{"compound": "chlorine-terminated silicon (111) surface with one Cl on each topmost atom", "system": "one impact of a neutral 25 eV Ar atom, incident along the normal, on a line that passes 1.72 Å from Cl 2.1 Å above the top and 1.72 Å from Si at the top, slab at 0 K, depths below the host's highest atom, negative above it", "method": "r2SCAN molecular dynamics", "remark": "one trajectory, not a mean", "gain in potential energy (at 1.2 fs) [eV]": -0.02, "gain in potential energy (at 7.1 fs) [eV]": 0.04, "gain in potential energy (at 13 fs) [eV]": 0.61, "gain in potential energy (at 19.1 fs) [eV]": 2.86, "gain in potential energy (at 25.7 fs) [eV]": 5.89, "gain in potential energy (at 32.9 fs) [eV]": 5.52}
{"compound": "bare TiN(100)", "system": "one impact of a neutral 25 eV Ar atom, incident along the normal, aimed at a point 0.1 Å from the highest Ti atom, on a line that passes 0.10 Å from Ti 0.2 Å below the top and 0.10 Å from N 2.2 Å below the top, slab at 0 K, depths below the host's highest atom, negative above it", "method": "r2SCAN molecular dynamics", "remark": "one trajectory, not a mean", "gain in potential energy (at 172 fs) [eV]": 8.60, "gain in potential energy (at 214 fs) [eV]": 10.04}
{"compound": "bare W(110)", "system": "one impact of a neutral 5 eV F atom, incident along the normal, on a line that passes 0.87 Å from W at the top and 0.84 Å from W 2.1 Å below the top, slab at 0 K, depths below the host's highest atom, negative above it", "method": "r2SCAN molecular dynamics", "remark": "one trajectory, not a mean", "gain in potential energy (at 1.1 fs) [eV]": -1.97, "gain in potential energy (at 8.3 fs) [eV]": -3.30, "gain in potential energy (at 15 fs) [eV]": -4.29, "gain in potential energy (at 22.4 fs) [eV]": 2.43, "gain in potential energy (at 23.7 fs) [eV]": 2.14, "gain in potential energy (at 32 fs) [eV]": -4.42}
{"compound": "surface-fluorinated monoclinic HfO2(-111) (F areal density 18.3 nm⁻²)", "system": "one impact of a neutral 25 eV Ne atom, incident along the normal, on a line that passes 1.14 Å from F 1.0 Å above the top and 1.30 Å from Hf 0.5 Å below the top, slab at 0 K, depths below the host's highest atom, negative above it", "method": "r2SCAN molecular dynamics", "remark": "one trajectory, not a mean", "gain in potential energy (at 31.8 fs) [eV]": 11.16, "gain in potential energy (at 65.4 fs) [eV]": 15.77, "gain in potential energy (at 107.3 fs) [eV]": 14.76, "gain in potential energy (at 149 fs) [eV]": 14.59, "gain in potential energy (at 223.6 fs) [eV]": 13.02}
{"compound": "silanol-bearing (4.9 single SiOH per nm²) α-cristobalite SiO2(101) given 2.5 HF per nm²", "system": "one impact of a neutral 25 eV Ar atom, incident along the normal, aimed at a point 0.1 Å from the highest Si atom, on a line that passes 0.65 Å from F 0.4 Å above the top and 0.10 Å from Si 1.1 Å below the top, slab at 0 K, depths below the host's highest atom, negative above it", "method": "r2SCAN molecular dynamics", "remark": "the total energy wasn't well conserved; one trajectory, not a mean", "gain in potential energy (at 1.2 fs) [eV]": -0.01, "gain in potential energy (at 7.1 fs) [eV]": 0.13, "gain in potential energy (at 13 fs) [eV]": 1.72, "gain in potential energy (at 20.4 fs) [eV]": 8.17, "gain in potential energy (at 30.8 fs) [eV]": 4.88, "gain in potential energy (at 43.4 fs) [eV]": 8.71}